HSE06@PBE gives SnSi5C6 (No. 157) a theoretical energy gap of 3.35 eV.
hybrid DFT (HSE06) predicts that Bi2SbSe3 (No. 156) (on the lattice of Bi2SbTe3) has a theoretical energy gap of 0.00 eV.
DFT (r2SCAN) gives Mg2GeHfO6 (No. 146) a theoretical energy gap of 4.80 eV.
HSEsol predicts that BaSrHfZrO6 (P42/mmc) has a theoretical energy gap of 4.92 eV.
DFT-PBEsol predicts that HgCd3S3Se (No. 156) (remark: doubtful: the gap is so narrow that the bands may be crossed or inverted) has a theoretical energy gap of 0.11 eV.
DFT-PBEsol predicts that Li6LaYSb4 (No. 10) has a theoretical energy gap of 0.00 eV.
hybrid DFT (HSE06) predicts that Al4PN3 (No. 215) (remark: doubtful: the step to a band edge, which was taken from another method's bands, may not hold here) has a theoretical energy gap of 0.57 eV.
DFT-PBE predicts that Ti2ZrC3 (No. 164) has a theoretical energy gap of 0.00 eV.
revPBE gives IrAg (P-6m2) a theoretical energy gap of 0.00 eV.
As measured, TaAl (phase not stated) has a band gap of 0 eV (metallic, no gap). AM05 gives TaAl (P-6m2) a theoretical energy gap of 0.00 eV.
SCAN gives ordered Ge0.25Sn0.75C (No. 160) a theoretical energy gap of 0.00 eV.
DFT-PBE gives TiPtS2Se2 (No. 6) (remark: doubtful: the gap is so narrow that the bands may be crossed or inverted) a theoretical energy gap of 0.06 eV.